{"compound": "H₂* → 2H* step on Ru(0001) precovered with N,N'-dimethylacetamidinate (Me-amd) at 3.1 per nm²", "system": "1.59 nm² cell, Me-amd: N,N'-dimethylacetamidinate", "method": "harmonic transition-state theory on optB88-vdW//rev-vdW-DF2", "remark": "the same calculation in rev-vdW-DF2 missed its lab check on clean surfaces' barriers; no saddle was found on the path", "lg(k_rev/s⁻¹) at 300 °C, site-normalised, unit coverages": 6.4, "log10 of the reactive uptake coefficient at 300 °C, excluding site blocking by the layer": -0.2}